Simulation summary

According to r2SCAN, the (11-22) face of Lu-Sc-V-Fe compound LuScVFe3 (P63mc, No. 186) has a surface energy of 1.86 J/m2.
At the r2SCAN level, the (02-21) face of yttrium nickel aluminum oxide Y3Ni2Al3O12 (R-3, No. 148) (remark: may be polar) shows a surface energy of 1.55 J/m2.
According to r2SCAN+rVV10, the (100) face of thallium tin sulfide Tl2Sn2S3 (I213, No. 199) has a surface energy of 0.33 J/m2.
At the r2SCAN+U level, the (10-17) face of lutetium iron chromium oxide LuFe2CrO6 (R3, No. 146) shows a surface energy of 1.53 J/m2.
At the r2SCAN+rVV10 level, the (102) surface of CdSnSb2 (I-42d) shows a surface energy of 0.58 J/m2.
At the r2SCAN+U level, a (100)-oriented molybdenum trifluoride surface (Pm-3m, No. 221) (remark: may be polar) shows a surface energy of 1.19 J/m2.
According to r2SCAN, the (11-21) surface of TiCrAs (P-62m) has a surface energy of 1.35 J/m2.
At the r2SCAN level, the (311) face of scandium cobalt iridium silicide Sc6Co8Ir8Si7 (Fm-3m, No. 225) shows a surface energy of 2.22 J/m2.
According to r2SCAN, a (110)-oriented tellurium trioxide surface (Im-3, No. 204) has a surface energy of 1.19 J/m2.
According to r2SCAN, the (010) face of lanthanum rhodium selenide La5Rh3Se2 (Cmmm, No. 65) has a surface energy of 0.42 J/m2.
According to r2SCAN, a (211)-oriented SrSiAs2 surface (I-42d, No. 122) has a surface energy of 0.70 J/m2.
According to r2SCAN, the (100) surface of Ti2NbSn (P42/mmc) has a surface energy of 1.75 J/m2.
At the r2SCAN level, the (11-2) face of sodium osmium vanadium oxide Na2OsVO6 (C2/m, No. 12) shows a surface energy of 0.89 J/m2.
At the r2SCAN level, the (100) face of copper arsenide CuAs2 (P21/c, No. 14) shows a surface energy of 0.40 J/m2.
According to r2SCAN, the (131) face of Ni-Sn compound Ni9Sn (Cmmm, No. 65) has a surface energy of 1.94 J/m2.
At the r2SCAN level, a (10-14)-oriented RbLiN2O6 surface (R-3, No. 148) shows a surface energy of 0.12 J/m2.
According to r2SCAN, the (001) surface of CaZnZrS4 (P4122) has a surface energy of 0.56 J/m2.
According to r2SCAN, the (010) face of copper aluminum telluride CuAl3Te5 (P1, No. 1) (remark: may be polar) has a surface energy of 0.48 J/m2.
At the r2SCAN level, the (210) face of Hf-Ti-Co-In compound Hf2Ti3Co8In3 (Pm-3m, No. 221) shows a surface energy of 2.26 J/m2.
At the r2SCAN level, the (210) face of manganese iron silicide MnFeSi2 (P21, No. 4) shows a surface energy of 1.91 J/m2.
According to r2SCAN+U, the (11-1) face of manganese palladium fluoride Mn3PdF8 (P2, No. 3) has a surface energy of 0.60 J/m2.
According to r2SCAN, the (10-10) face of gallium titanium nitride GaTi4N3 (P63/mmc, No. 194) has a surface energy of 1.97 J/m2.
At the r2SCAN level, the (111) face of zirconium tungsten nitride ZrWN2 (Pnma, No. 62) shows a surface energy of 2.07 J/m2.
At the r2SCAN+U level, the (111) face of manganese molybdenum fluoride Mn2MoF7 (C2, No. 5) shows a surface energy of 0.61 J/m2.